Simulation summary

formula; symmetry; system; theory; computed energy gap [eV]
CdHg2S2Se; R3m; -; mBJ; 0.9
TaCu2Al; P4/mmm; -; PBEsol; 0.0
Ga6P2As3Sb; Pmm2; -; HISS; 1.4
AgHS; Aem2; +1.5% (100) biaxial strain, out-of-plane dimension fixed; evGW0@PBEsol; 3.3
MgHg4SeTe4; Imm2; P = 1 GPa; LC-ωPBE; 4.7
PbSnTe2; R3m; uniaxially strained by +1.2% along [1-100]; HSE06; 0.7
Rb2SnZn2Te4; C2/m; -; HSE06; 1.0
Sb4S3SeTe2; R3m; -; HISS; 0.4
ellisite (Tl3AsS3); -; -; r2SCAN; 1.3
ScTaP; P4/nmm; -; MS-PBEl; 0.0
Mo6GeSi2; P-62m; -; HSEsol; 0.0
V2W; I4/mmm; at the lattice parameters of Nb2W; rev-vdW-DF2; 0.0